Calculations on a N–Si defect pair (N_As–Si_Ga) in gallium monoarsenide (charge -1, Cs symmetry, local vibrational mode: the highest of 5, shared by the defect's Si and N) with RPBE at r2SCAN's lattice yield a harmonic wavenumber (64-site cell, one k-point) of 793 cm-1.
With r2SCAN meta-GGA, we obtain for a Si vacancy with N in place of C beside it near the interface of nitrided SiO2 on the polar faces of 4H-SiC (3.2 Å inside 4H-SiC at interface 1 with nitrided SiO2 (Si face, (0001))) (remark: one site in one model; a broken-symmetry spin state; the same calculation in HSE06 missed its lab check) a transition level above valence band of 4H-SiC (0/-1) of 1.09 eV.
Calculations on the reaction 3/2 [RhCl(CO)2]2(g) + 11/4 Si2H6(g) → Rh3Si4(s) + 3/2 SiCl2(g) + 6 CO(g) + 33/4 H2(g) with rev-vdW-DF2 (remark: this method missed its lab check, putting depositions too far uphill) yield an electronic reaction energy of -1.26 eV.
With HSE06-D3(BJ)//r2SCAN+rVV10, we obtain for the reaction H(g) + F* → HF(g) (abstraction by a radical) at a surface Si atom on otherwise H-covered 4H-SiC(11-20) (a neighbouring C bears H, 1.07 nm² cell) (remark: r2SCAN+rVV10 missed its lab check on barriers; a barrierless path may exist; a lower path may exist) an activation barrier (from the adsorbed state) of 1.67 eV, a transition-state energy (relative to the separated reactants) of 1.64 eV, a reverse barrier (from the adsorbed products) of 1.26 eV and an overall barrier (largest rise from any state to a later one, desorption included) of 1.67 eV.
Calculations on perovskite BaZrO3 doped with Bi and K on the Ba site (1 and 1 per 8 formula units, respectively) (lowest-energy configuration found, zero stress, space group Pm, pseudocubic axes a ≤ b ≤ c, single-domain response at 0 K and constant strain) with DFT-LDA (remark: not checked against measurements; the cell is polar, so this may be a frozen ferroelectric's response) yield a permittivity between fields of ±1 MV/cm (along a) of 41.7, a polarization induced by 1 MV/cm (along a) of 3.60 μC/cm² and an energy density stored at 1 MV/cm (along a) of 1.80 J/cm³.
Calculations on a P interstitial in gold dialuminide (space group Fm-3m) (energetically preferred kick-out site, P on the Au site with the Au atom pushed off-lattice, P coordinated by 8 Al, P2 molecule as P source) with PBEsol on rescaled r2SCAN geometries (remark: not checked against measurements; the lowest interstitial has a host atom off its site, which may take a high barrier to reach; in the undisturbed crystal it would dissolve less, bind to vacancies more strongly and perhaps move faster) yield a solution energy (without zero-point energy) of 0.43 eV and a solution energy (with zero-point energy from r2SCAN) of 0.44 eV.
Calculations on gaseous TiEt4 (name: tetraethyltitanium) with ωB97M-V//ωB97X-D3(BJ) yield a C 2p share of the orbital emptied by vertical ionization of 59 %, a Ti 3d share of the orbital emptied by vertical ionization of 26 %, a H 1s share of the orbital emptied by vertical ionization of 10 % and a root-mean-square radius of the orbital emptied by vertical ionization of 1.6 Å.
With ωB97M-V/SMD//B3LYP-D4, we obtain for water-induced Ge–O bond scission in the SiGe-oxide model cluster Ge(OH)F2-OSiH3 in aqueous media (associative pathway in pure water, 3 extra explicit H2O) (remark: this method missed its lab check; the change with temperature is unreliable) a Gibbs energy barrier at 80 °C (largest rise from the reactants or any minimum reached first, even off the path) of 26.8 kJ/mol, a log10 of the Eyring rate per bond in s⁻¹ (80 °C, in pure water) of 8.9, a Gibbs energy barrier at 160 °C (largest rise from the reactants or any minimum reached first, even off the path) of 38.9 kJ/mol and a log10 of the Eyring rate per bond in s⁻¹ (160 °C, in pure water) of 8.3.
With LAK on r2SCAN geometries, we obtain for an O atom (bonded to 3 In and 1 Zn; 3.49 Å from the defect) at interstitial H (charge +1; as a hydroxyl; nearest metals Ga at 2.2 Å, Zn at 2.4 Å, Zn at 2.6 Å, Ga at 2.9 Å and In at 2.9 Å) in amorphous mixed oxide of indium, gallium and zinc in the atomic proportions 2:1:3 (remark: such values missed their lab check; a learned potential made the glass) a quadrupole coupling C_Q of ¹⁷O of 3.48 MHz.
With HSE06 on r2SCAN geometries, we obtain for an O atom (bonded to 1 In and 2 Ga; 3.00 Å from the defect) at an O vacancy (charge 0; the missing O was bonded to 2 In and 1 Ga; nearest metals In at 1.8 Å, Ga at 1.8 Å, In at 2.5 Å, Ga at 3.6 Å and Ga at 3.6 Å) in non-crystalline In-Ga oxide of metal composition In:Ga = 1:2 (remark: such values missed their lab check; a learned potential made the glass) a quadrupole coupling C_Q of ¹⁷O of 6.56 MHz.
With RPBE//rev-vdW-DF2, we obtain for atomic H adsorbed on Al-terminated θ-CuAl2(001) precovered with 2.2 Me-amd per nm² (1.83 nm² cell, Me-amd: N,N'-dimethylacetamidinate) (remark: the same calculation in rev-vdW-DF2 missed its lab check on clean surfaces; the layer has a lower arrangement that the search missed) a formation energy (against H2(g)) of -0.12 eV.
With r2SCAN+rVV10//rev-vdW-DF2, we obtain for CH3CH(CH3)NCHCNC(CH3)CH3* → CH3CH(CH2)NCHCNC(CH3)CH3* + H* on Co/Si-terminated CoSi2(110) (remark: not checked against measurements) a reaction energy (each species adsorbed separately) of 0.03 eV.
With PBEsol on r2SCAN geometries, we obtain for Sc diffusing by the vacancy mechanism in rhenium (space group P6_3/mmc) (Re-site substitutional–vacancy pair, vacancy also on the Re site) (remark: not checked against measurements) a migration barrier (within the (001) plane) of 1.74 eV, a upper bound on the migration barrier (in all three dimensions) of 1.86 eV, a top of the highest hop in which the guest moves (above the lowest guest-vacancy pair) of 0.11 eV and a solute-vacancy binding energy (positive if they attract) of 0.55 eV.
With r2SCAN on HSE06 geometries, we obtain for F on O's site next to a vacancy of O in HfSiO4 (space group I41/amd) (charge -2, spin 1/2, about Cs symmetry, nucleus: Si with 2 O at 1.75 Å and 1 Hf at 2.51 Å, 2.51 Å from the atom with the most spin) (remark: the isotropic part lacks core polarization) an isotropic ²⁹Si hyperfine coupling a of 75.6 MHz and an axial ²⁹Si hyperfine coupling b (A∥ = a + 2b) of -19.0 MHz.
With DD-PBE0 on HSE06 geometries, we obtain for Mo on Ga's site in beta-Ga2O3 (space group C2/m) (charge +1, spin 1, on the Ga site with 6 O at a mean 2.00 Å, about C1 symmetry, nucleus: Ga with 4 O at 1.83 to 1.85 Å, 3.38 Å from the atom with the most spin) a quadrupole coupling eQVzz/h of ⁶⁹Ga of 15.2 MHz and a net spin on the atom (in its Voronoi cell) of 0.006 electrons.
Calculations on a Cl atom (bonded to Hf, and to Hf of the surface; one of 2 alike) of intact adsorbed HfCl4 on bare m-HfO2(001) surface (adsorbed at a surface density of 0.95 × 10¹⁴ per cm²) with PBEsol ΔSCF on r2SCAN+rVV10 geometries (remark: not checked against measurements; the surface is metastable, as it has a lower form; partly dissociated, with a bond stretched by over 18%; a bond of the surface opens) yield a core-level Cl 2p3/2 binding-energy shift (relative to Cl bonded to Hf in gaseous HfCl4) of -1.90 eV.